First-principles data

Within BEEF-vdW, neutral antisite Co on the Nb sublattice in Co7Mo3NbW2 (R3m, rhombohedral) (relative to the pure elements, supercell of 52 atoms) (remark: doubtful: it includes the strain energy of another functional's geometry) is found to have a defect formation enthalpy ΔHf of 0.71 eV.

Neutral antisite Se on the Sb sublattice in β-KP2SbSe6 (relative to the pure elements, supercell of 40 atoms) was studied in LDA (remark: doubtful: it includes the strain energy of another functional's geometry), where its defect formation enthalpy ΔHf equals 1.90 eV.